{"formula": "monoclinic AgCuC2", "sg": "C2/m", "xc": "GGA-PBEsol", "polycrystalline Poisson's ratio ν (Hill average)": 0.390, "polycrystalline P-wave velocity [km/s]": 5.424, "aggregate shear-wave velocity V_S [km/s]": 2.306, "θ_D from the mean sound velocity [K]": 345.5}
{"formula": "rock-salt SrO", "sg": "Fm-3m", "xc": "r²SCAN", "polycrystalline Poisson's ratio ν (Hill average)": 0.236, "polycrystalline P-wave velocity [km/s]": 5.902, "aggregate shear-wave velocity V_S [km/s]": 3.469, "θ_D from the mean sound velocity [K]": 442.9, "measured": "Poisson's ratio 0.21 (cubic, 293 K, polycrystal average from single-crystal data), longitudinal speed of sound 5.674 km/s (rock salt, single crystal, 300 K, Hill average from single-crystal constants, ultrasonic pulse), transverse speed of sound 3.43 km/s (rock salt, single crystal, 300 K, Hill average from single-crystal constants, ultrasonic pulse), Debye temperature 438.5 K (rock salt, 296 K, from elastic constants, Hill average of single-crystal elastic constants, ultrasonic pulse)"}
{"formula": "cubic Y6InSnC2", "sg": "Fm-3m", "xc": "GGA-PBEsol", "polycrystalline Poisson's ratio ν (Hill average)": 0.186, "polycrystalline P-wave velocity [km/s]": 5.572, "aggregate shear-wave velocity V_S [km/s]": 3.461, "θ_D from the mean sound velocity [K]": 400.6}
{"formula": "cubic Ni2AuAg", "sg": "Fm-3m", "xc": "HSE", "remark": "doubtful", "polycrystalline Poisson's ratio ν (Hill average)": 0.262}